Q: What does r2SCAN+rVV10 give for Ca3Sb2O in Cmcm?
A: The volume is 25.0 Å³ per atom.

Task: estimate the optB86b-vdW result for Y2B3C2 in Cmmm.
Answer: density 4.63 g/cm³, energy above competing phases 7 meV/atom and states at Fermi level 0.32 per eV per atom

Q: What does Boltzmann equation in r2SCAN+U give for CrZr2O6 in P-1 (remark: without scattering by spins)?
A: The ratio of the best direction's lattice thermal conductivity to the worst's at 300 K by the Boltzmann equation in r2SCAN+U is 1.49, the lattice thermal conductivity in its worst direction at 300 K by the Boltzmann equation in r2SCAN+U is 6.92 W/(m K) and the mean lattice thermal conductivity in r2SCAN+U at 300 K is 8.78 W/(m K).

Task: estimate the r2SCAN result for Hf2AlN MAX phase in P63/mmc.
Answer: energy of formation -1.19 eV per atom

Task: estimate the Boltzmann equation in r2SCAN result for Ba3Ir2O9 in R-3c.
Answer: share of the lattice thermal conductivity that is tunnelling between modes at 300 K by the Boltzmann equation in r2SCAN 11.27 % and mean width of the phonons, as a share of their frequency, at 300 K by the Boltzmann equation in r2SCAN 1.95 %

Task: estimate the r2SCAN result for wolframite NiWO4.
Answer: free path beyond which half of the heat is carried at 300 K by the Boltzmann equation in r2SCAN 41.0 nm, share of the heat-carrying phonons' scattering that is by four-phonon collisions at 300 K by the Boltzmann equation in r2SCAN 3.9 % and rise in the lattice thermal conductivity in r2SCAN at 300 K with one isotope of each element 0.84 %

Task: estimate the r2SCAN+D4 result for SiAs4Te7 in P-3m1.
Answer: volume 27.5 Å³ per atom

Task: estimate the r2SCAN result for the (112) facet of YCoGa3Ge in Cmcm (no spin).
Answer: surface energy 1.08 J/m²